Calculated properties

compound  space group  case  method  remark  result
Na₂CaSe₂  P-3m1  at the lattice parameters of CaAg₂Se₂  HSE06+BSE  -  n(589 nm) with excitonic effects 2.461
CrMo₂NbN₄  P3m1  ordered P3m1 structure with 9% unlike-atom pairs  DFT (r2SCAN)  -  electronic density of states near the Fermi level (within about 0.4 eV) 0.549 states/eV per atom
SnSe₂ (tin diselenide)  P6₃/mmc  -  rVV10  doubtful  electronic density of states near the Fermi level (within about 0.2 eV) 0.316 states/eV per atom; structural energy difference relative to the I4/mcm form 115.6 meV/atom
Sn₂MgCl₆  C2/m  -  rVV10  -  reciprocal of the direction-averaged inverse hole effective mass 1.707 m₀; G_VRH 8.58 GPa; modulus of elasticity (Hill average) 22.74 GPa; Poisson's ratio from the Hill-averaged bulk and shear moduli 0.325